Computed values

formula  symmetry  system  method  work function [eV]
Mn₃Fe  P6₃/mmc, No. 194  (101̄1) facet, 11.5 Å thin film  HSE06  4.5
V₂W₅  -  (001) film, ~14 Å thick ({310} of the parent cubic lattice), outermost W replaced by Mo  WC  3.3
Rh₃CuZn₂  -  (010) film, ~13 Å thick ({110} of the parent cubic lattice), outermost Cu replaced by Au  HSE06  5.1
Sr2Zn6Ga3  P-62m  (10-10) surface, 13.3 Å film  PBEsol  3.3
Pt4Cu5Al  P-1  (001) surface, 11.5 Å film  PBEsol  5.1
Ti₃Zn₂Ga  P4/mmm, No. 123  (1 1 0) facet, 4.0 Å thin film  HISS+SOC  3.8
ScNb₂Si₂  P4/mbm, No. 127  (1 0 0) facet, 17.1 Å thin film  BEEF-vdW  4.1
Sc₃BC₃  -  (110) film, film thickness ~12 Å, plane indexed on the ordered lattice, Hf replacing the outermost Sc atoms  HSEsol+SOC  3.6